Simulation summary

Task: estimate the r²SCAN on r²SCAN+rVV10 geometries result for an O atom (in CO; bonded to C) of reacted W(CO)6 (split into C5O5W (on Cu) and CO (on Cu)) on clean Cu(111) surface (coverage 1.14 × 10¹⁴ cm⁻²) (remark: other products may be lower).
Answer: O Bader charge (ground state) -1.07 e, final-state Bader charge of O, including the core-hole charge -0.73 e and Bader electron gain ΔN of the adsorbate in response to core ionization (overestimates the transferred charge) 1.02

Task: estimate the ωB97M-V//ωB97X-D3(BJ) result for the gas-phase dissociative electron attachment e⁻ + Se(SiMe3)F → Se(SiMe3)⁻ + F (remark: not checked against measurements).
Answer: E_th (thermochemical, 0 K) 0.93 eV

Task: estimate the DFT (PBEsol) result for the square-microfaceted, densely packed step (type A) on the (111) surface, terminated by N atoms, of TiN (titanium nitride) (space group Fm-3m, No. 225) (unreconstructed single-layer step, vicinal (113) surface, terrace width 4.3 Å, second most stable edge termination in PBEsol at mid-range chemical potentials, lowest-coordinated atom Ti (CN 3), deficit of 1.3 N atoms per period relative to bulk and terraces, for the Ti atom with CN 3 (cutoff 2.53 Å)).
Answer: z − z_bulk (z along the outward normal of the vicinal surface) -0.19 angstrom, average relative bond-length change Δd/d_bulk -6.1 % and centroid of the occupied d-projected DOS with respect to E_F -2.73 eV

Q: What does HSE06 on r²SCAN+rVV10 geometries give for rs-AlN with 41.7 cation% Cr (no applied stress, one SQS realization with cell contents Al28Cr20N48) (remark: not checked against measurements; an electronic state is unsure)?
A: The ΔE_VBM with respect to the wurtzite phase (aligned at anion sites) is -1.37 eV and the CBM offset from the wurtzite phase with alignment at the anions is 0.09 eV.

Task: estimate the scalar-relativistic MP2 result for an isolated pair of neutral N and Zr atoms (lowest electronic state found, head-on collision, by centre-of-mass energy) (remark: not checked against measurements).
Answer: apsis of the collision at 1 eV 1.285 angstrom, apsis of the collision at 3 eV 1.250 angstrom, apsis of the collision at 10 eV 1.160 angstrom, apsis of the collision at 30 eV 1.021 angstrom, apsis of the collision at 300 eV 0.626 angstrom and apsis of the collision at 1000 eV 0.4157 angstrom

Task: estimate the HSE06 ΔSCF on r²SCAN+rVV10 geometries result for a Si atom (bonded to N and 3 C; one of 2 alike) of intact adsorbed SiMe3(NHSiMe3) on hydroxylated monoclinic ZrO2(-111) surface (4.5 bridging OH/nm²) (coverage 0.75 × 10¹⁴ cm⁻²) (remark: not checked against measurements; a bond of the surface opens).
Answer: core-level Si 2p3/2 binding-energy shift (relative to Si bonded to N and 3 C in gaseous SiMe3(NHSiMe3)) -0.27 eV

Q: What does PBE0-D3(BJ)//ωB97X-D3(BJ) give for the oxidative addition Co(CO)3(g) + H2O(g) → CoH(OH)(CO)3(g) (remark: the same calculation in ωB97M-V missed its lab check on activation energies)?
A: The enthalpic barrier at 298 K from infinitely separated reactants along the doublet reaction path is 101.7 kJ mol⁻¹.

Q: What does rev-vdW-DF2 give for the reaction HI* + Cl* → HCl* + I* on Ru(0001) precovered with 7.9 Cl per nm² (1.02 nm² cell) (remark: this method missed its lab check on clean surfaces' barriers; the barrier may be too high, as the path starts above the reactants' lowest state; it binds differently on the clean surface)?
A: The transition-state destabilization relative to the clean surface, both energies referenced to the gas (positive = less stable) is 2.79 eV.

Task: estimate the B2GP-PLYP-D3(BJ)//ωB97X-D3(BJ) result for gaseous NiCl2(C2H4) (name: dichloro(ethylene)nickel) (remark: not checked against measurements; spin-contaminated).
Answer: adiabatic ionization potential with rearrangement of the cation 9.63 eV, EA_ad 2.75 eV and E(neutral) − E(anion) at the anion's equilibrium geometry 3.15 eV

Q: What does HISS give for H interstitial near the amorphous HfO2/amorphous SiO2 interface (amorphous HfO2 layer, 5.5 Å away from interface 2, bonded to 1 oxygen when the charge is +2 and to 3 hafnium when it is -1) (remark: one site in one model; shallow levels aren't counted; a charge may be bound only by the small cell)?
A: The stable charge state at the a-HfO2 VBM is 2 e and the equilibrium charge state at E_F = E_C in a-HfO2 is -1 e.

Q: What does CCSD(T)//ωB97X-D3(BJ) give for the protolysis reaction TiCl4(g) + HN(CH3)2(g) → Ti(N(CH3)2)Cl3(g) + HCl(g) (remark: the same calculation in ωB97M-V missed its lab check on activation energies; its basis overbinds saddles with such heavy atoms, so the barrier is probably too low)?
A: The enthalpy of activation at 298 K (singlet pathway, from separated reactants) is 44.7 kJ mol⁻¹.

Q: What does r²SCAN+rVV10 give for one Cs atom on a substrate-free 1T-PtS2 single layer with an isolated S vacancy in the upper atomic plane of S (at the transition state for crossing the sheet)?
A: The sheet distortion energy (E_dist) is 6.40 eV.

Q: What does DD-PBE0 give for interstitial molecular O2 in amorphous gallium zinc oxide (Ga:Zn = 5:1) (site bordering a void, molecular O2 with S = 1 for q = 0, O–Zn bond length 2.46 Å, other O without metal bonds) (remark: a learned potential made the glass; not checked against measurements, and a related check on crystals missed; one site in one model)?
A: The E_c − ε(2−/0) is 1.63 eV, the E_c − ε(1−/0) is 1.67 eV and the E_c − ε(2−/1−) is 1.59 eV.

Q: What does PBE0-D3(BJ)//ωB97X-D3(BJ) give for gaseous CH2SH (name: sulfanylmethyl radical) (remark: this method's mean absolute error is over its lab check's limit)?
A: The EA_ad is 0.45 eV.

Q: What does optB88-vdW//rev-vdW-DF2 give for the reaction Al(CH3CH(CH2)CH3)2(CH3CH(CH3)O)* → Al(CH3CH(CH2)CH3)(CH3CH(CH3)O)* + CH3CH(CH2)CH3* on Al-terminated γ-TiAl(110) (remark: the same calculation in rev-vdW-DF2 missed its lab check)?
A: The transition-state energy relative to the adsorbed reactant is 0.09 eV and the E_TS − E(gas-phase reactant) is -2.07 eV.

Task: estimate the r²SCAN+rVV10 result for the reaction O-H* + SiCl4 → O-SiCl3* + HCl on amorphous Al2O3 with 7.2 OH per nm² (1.11 nm² cell) (remark: one patch of a glass that a learned potential made; other bonds change too; the slab has a lower form).
Answer: Bader net atomic charge of the reacting O at the saddle point -1.55 e, Bader net atomic charge of the reacting H at the saddle point 0.64 e, Bader net atomic charge of the reacting Si at the saddle point 3.05 e and Bader net atomic charge of the reacting Cl at the saddle point -0.73 e

Task: estimate the DLPNO-CCSD(T)/CBS//B3LYP-D4 plus ωB97M-V/SMD solvation result for the cleavage of the Si–N bond of the silicon nitride cluster model Si(OH)3-N(SiH3)2 by HF in aqueous solution (1 M etchant, 3 more waters treated explicitly, associative channel) (remark: this method missed its lab check).
Answer: ΔG_PC relative to isolated reactants (T = 25 °C) -27.0 kJ mol⁻¹

Task: estimate the DFT (r2SCAN) result for an O atom (bonded to 2 In and 2 Zn at 2.01 to 2.57 Å) in amorphous InGaZnO4 of low density (4.75 g/cm³) (defect-free, quenched sample 7) (remark: such values missed their lab check; a learned potential made the glass).
Answer: ¹⁷O quadrupole coupling C_Q (eQV_zz/h) -3.08 MHz and electric field gradient asymmetry parameter 0.76

Task: estimate the DFT-LDA result for perovskite BaZrO3 ((001) film at -2% biaxial strain, space group I4/mcm, pseudocubic axes a ≤ b) (remark: the same calculation in r2SCAN+rVV10 missed its lab check; r2SCAN+rVV10 missed a lab check of how strain shifts anatase's soft mode).
Answer: ω_soft (E ∥ a) 135 1/cm, frequency of the b-polarised soft phonon 135 1/cm, ω_soft (E ∥ c) 147 1/cm, soft-mode dielectric strength normalised to the sum over all polar phonons (E ∥ a) 0.35, relative contribution of the soft mode to the lattice dielectric constant along b 0.35 and soft-mode dielectric strength normalised to the sum over all polar phonons (E ∥ c) 0.55

Q: What does rev-vdW-DF2 give for the reaction BH2F* → BH2* + F* on Rh(111) (remark: not checked against measurements)?
A: The energy of reaction with all species adsorbed separately is -0.65 eV.

Task: estimate the r²SCAN+rVV10 result for the etch step (*Si)2(*SiF)SiF + HF(g) → (*Si)(*SiF)SiF2 + *SiH (HF breaking the Si-Si back bond) on Si(100)-(2×1):F with one F on each dimer atom (1.18 nm² supercell).
Answer: silicon-fluorine distance in the transition-state geometry, for the bond that forms 1.90 angstrom, silicon-hydrogen distance in the transition-state geometry, for the bond that forms 1.96 angstrom, fluorine-hydrogen distance in the transition-state geometry, for the bond that breaks 1.05 angstrom, r‡(Si-Si), bond cleaved in the reaction 2.77 angstrom and lower limit of the imaginary vibrational frequency at the transition state 444 1/cm

Q: What does r²SCAN ΔSCF on r²SCAN+rVV10 geometries give for a surface Ru atom (bonded to 6 Al and 4 Ru, and to Cl of the adsorbate; level with the adsorbate-free surface's top heavy atom; one of 2 alike) beside reacted NbCl5 (split into Cl3Nb (on Al and Ru) and 2 × Cl (on Al and Ru)) on clean (110) surface of RuAl (coverage 1.00 × 10¹⁴ cm⁻²) (remark: its lab check passed, but had no case like this; other products may be lower)?
A: The Ru 3d5/2 CLS relative to the substrate component is 0.00 eV, the Ru 3d5/2 BE shift from the substrate line (initial-state part only) is 0.09 eV and the core-hole screening contribution to the Ru 3d5/2 BE shift relative to the substrate signal is -0.09 eV.

Task: estimate the DFT (r2SCAN) result for Cl on O's site in amorphous In-Ga-Zn oxide (In:Ga:Zn = 3:1:1) (at an O site originally bonded to Zn at 1.96 Å, Zn at 2.06 Å, In at 2.08 Å, Zn at 2.14 Å, Fermi level at the conduction band minimum, against ½Cl2 and ½O2) (remark: a learned potential made the glass; not checked against measurements; one site in one model).
Answer: defect formation energy, q = +1 0.76 eV

Q: What does r²SCAN+rVV10 give for a neutral Te atom on P's site in InP(001) 2×2 surface under H coverage (a single H on every dimer, surface cell of 1.39 nm²) (remark: includes a rearrangement of the surface)?
A: The mean length of the Te atom's bonds to the host (in the top atomic layer (a covered site)) is 2.91 Å.